First-principles data

BaMgAu4Zn2 (R-3m, no. 166) | r²SCAN | permittivity at 633 nm (ε1) -16 | permittivity at 633 nm (ε2) 13
CaGa4Al (P6/mmm, no. 191) | r²SCAN | volume 19.0 Å³ per atom
ZnAuO2 (R-3m, no. 166) | r²SCAN | unscreened plasma energy of free electrons 4.92 eV | least unscreened plasma energy over polarisations 4.01 eV | lowest plasmon 2.17 eV | width of clear window above plasmon 0.00 eV | plasmonic quality −ε1/ε2 at 633 nm 1.3 | sunlight absorbed by an opaque piece 44 %
C24H28LiN8PrS4 (I-4, no. 82) | r2SCAN+rVV10 | electron density of states mass 6.7 m_e | effective density of conduction states at 300 K 4.3e+20 per cm³ | distance to the next conduction band 0.24 eV | hole mass 6.5 m_e | hole density of states mass 7.8 m_e | effective density of valence states at 300 K 5.5e+20 per cm³
orthorhombic BeSiN2 (Pna21) | r²SCAN | field gradient Vzz (Be) -0.048 ×10²¹ V/m² | field gradient's asymmetry (Be) 0.49 | quadrupole coupling size (Be) 0.061 MHz | highest NQR line (Be) 0.032 MHz | field gradient Vzz (Si) -0.63 ×10²¹ V/m² | field gradient's asymmetry (Si) 0.44
Ti2CuAu2 (C2/m, no. 12) | r²SCAN | energy of formation -0.34 eV per atom
TbCoSi (P4/nmm) | r²SCAN | states at the Fermi level per eV per atom of its element (Tb 5d) 0.49 | states at the Fermi level per eV per atom of its element (Co 3d) 0.41 | states at the Fermi level per eV per atom of its element (Si 3p) 0.24
TlSnAsTe3 (P21/m) | r2SCAN+rVV10 | energy of formation -0.15 eV per atom